1. LaBS3 (space group P21/m), (100) surface, 5.0 Å film: TASK IP 5.88 eV
2. In2AlBSb4 (space group Cm), (010) surface plane, 10.7 Å film: PBEsol IP 4.60 eV
3. TiGeO4 (space group C2/m), (110) surface, 10.5 Å film: r²SCAN+D3(BJ) IP 7.82 eV
4. MgZn2S2Te (space group Imm2), (100) surface plane, 6.0 Å film: TASK IP 5.32 eV
5. KCO2H (space group Cmcm), (100) surface plane, 11.7 Å film: LDA IP 6.83 eV
6. ordered Sn0.5Ge0.5 (space group P21), (001) surface plane, 15.1 Å film, hydrogen-capped: r²SCAN+D3(BJ)-ATM IP 5.00 eV
7. ordered Cd0.4Hg0.4Zn0.2Se (space group I-4m2), (100) surface plane, 8.5 Å film: r2SCAN IP 5.68 eV
8. Ge2Si (space group I41/amd), (101) surface, 3.9 Å film, hydrogen-capped: HSE06@PBE IP 5.32 eV
9. ordered InAs0.5Sb0.5 (space group Pmc21), (110) surface plane, 15.4 Å film: PBEsol IP 4.66 eV
10. orthorhombic YInO3, (100) surface plane, 8.7 Å film: vdW-DF-cx IP 5.89 eV
11. AsP (space group P21/m), sheet, 4 layers: HSE06+D3(BJ) IP 5.17 eV
12. ScAl5N6 (space group P31m), (10-10) surface, 4.8 Å film: PBEsol IP 5.71 eV
13. CsNaPo (space group P4/nmm), (100) surface plane, 8.0 Å film: HSEsol IP 4.16 eV
14. InGaP2 (space group P3m1), (11-20) surface, 6.0 Å film: r2SCAN IP 5.74 eV
15. BaMg2As2 (space group I4/mmm), (100) surface, 12.9 Å film: HISS+SOC IP 4.25 eV
16. CrS2 (space group R3m), sheet, 4 layers: HISS (remark: doubtful) IP 6.48 eV
17. MgHgTe2 (space group I-42d), (110) surface, 6.8 Å film: r²SCAN+D3(BJ) IP 5.50 eV
18. RbAg2Cl3 (space group Immm), (100) surface plane, 8.5 Å film: HSE06 IP 6.25 eV
19. ordered Sc0.5Ga0.5N (space group R-3m), (10-10) surface plane, 3.6 Å film: r2SCAN IP 4.42 eV
20. Ag2AlBSe4 (space group I-4), (100) surface, 11.5 Å film: r2SCAN IP 5.76 eV
21. Cd5SSe2Te2 (space group Cm), (010) surface, 4.4 Å film: PBEsol IP 5.60 eV
22. KZrF5 (space group Immm), (001) surface plane, 9.1 Å film: PBEsol IP 9.48 eV
23. CaZrNi2Sb2 (space group R3m), (11-20) surface plane, 6.5 Å film: LDA IP 4.13 eV
24. InSiTe3 (space group P-31m), 2D form, 1 layer: rev-vdW-DF2 IP 5.40 eV
25. LaOBr, (101) film, about 14 Å thick, with Bi for the outermost La: HSEsol IP 6.25 eV
26. Pb3S2Se (space group C2/c), (010) surface, 12.7 Å film: PBEsol IP 4.64 eV
27. NaInSi2O6 (space group C2/c), (001) surface, 5.1 Å film: PBEsol IP 6.02 eV
28. InAlBP3 (space group Imm2), (010) surface plane, 3.7 Å film: HSEsol IP 5.29 eV
29. NaAuO2 (space group Cmcm), (100) surface, 7.2 Å film: r²SCAN+D4 IP 4.80 eV
30. BeCN2 (space group I-4m2), (100) surface plane, 5.9 Å film: LDA IP 6.15 eV
31. ordered Hg0.5Zn0.5S0.5Se0.5 (space group Pm), (010) surface plane, 18.1 Å film: r2SCAN IP 5.71 eV
32. Rb2ZrCl4Br2 (space group C2/m), (010) surface plane, 10.9 Å film: LDA IP 7.14 eV